We ran DFT-LDA on the In2S3 analogue of monolayer α-In2Se3 (at +4% biaxial strain, in a form that is polar, but stacked as AbBaC, on the polar form's lattice) (remark: not checked against measurements) and found that its energy relative to the polar form is 4.26 meV per 5-atom cell.